Simulation summary

At the PBE level, tetragonal hafnium titanate (HfTiO$_4$) (P$\bar{4}$m2, no. 115) (at a pressure of 12 GPa) (remark: doubtful) shows a hole mass (harmonic mean over directions) of 1.132 m_e.
According to rev-vdW-DF2, ZrWO5 (Pm) (+1% biaxial strain in the (001) plane) has a hole mass (harmonic mean over directions) of 1.893 m_e, an energy relative to the unstrained cell of 2.524 meV/atom and a mean in-plane stress, positive in tension of 2.950 GPa.